First-principles data

formula & space group & method & formation energy from the elements [eV atom⁻¹] & experiment \\
\hline
LaPtSn & F-43m & r2SCAN meta-GGA & -1.02 & - \\
VCo$_{4}$CdO$_{8}$ & Cm, monoclinic & r²SCAN+U & -1.48 & - \\
Sn4SCl6 & Imm2 & HSEsol & -0.91 & - \\
Ca6Ag4Zn3 & Cmmm & r2SCAN meta-GGA & -0.24 & - \\
In$_{2}$CaAsP & P$\bar{3}$m1, trigonal & r²SCAN+rVV10 & -0.77 & - \\
Fe$_{3}$CaO$_{6}$ & C2/m, monoclinic & r²SCAN+U & -1.87 & - \\
RuFeTi$_{2}$ & Fm$\bar{3}$m, cubic & r2SCAN meta-GGA & -0.51 & - \\
Rb3Cu2Cl7 & Ccce & HSE06 hybrid DFT & -1.42 & - \\
Ti$_{2}$LiS$_{4}$ & P$\bar{3}$m1, trigonal & r2SCAN meta-GGA & -1.58 & - \\
FeF$_{2}$ & P2/m, monoclinic & r²SCAN+U & -2.48 & FeF2 (P42/mnm): formation enthalpy = -705.8 kJ/mol, or -2.438 eV/atom (298.15 K) \\
AgP3Se6 & R3 & optB86b-vdW & -0.03 & - \\
YBiO$_{5}$Te & Cm, monoclinic & r²SCANh & -2.06 & - \\